Simulation summary

r2SCAN+rVV10 with HSE06 band edges predicts that a hexagonal MgMoN2 (0001)/tetragonal TbPO4 (110) heterostructure (remark: 4f levels left out) has a valence offset (film less substrate) of 6.79 eV and a conduction offset (film less substrate) of 0.16 eV.
r2SCAN+rVV10 with HSE06 band edges gives a rhombohedral InGaZnO4 (11-20)/orthorhombic Ag2GeO3 (010) heterostructure a valence offset (film less substrate) of -0.63 eV and a conduction offset (film less substrate) of 1.11 eV.
r2SCAN+rVV10 with HSE06 band edges gives a tetragonal Ga2Te5 (121)/tetragonal AuBr (001) heterostructure a valence offset (film less substrate) of 0.07 eV and a conduction offset (film less substrate) of -0.93 eV.
r2SCAN+rVV10 with HSE06 band edges predicts that F-43m BN(100) on R-3m MgCN2(01-12) has a valence offset (film less substrate) of 0.84 eV and a conduction offset (film less substrate) of 1.61 eV.